Computed values

praseodymium silicide PrSi (space group Pnma) by linear response in LDA -> Stoner factor (maximum value) 0.44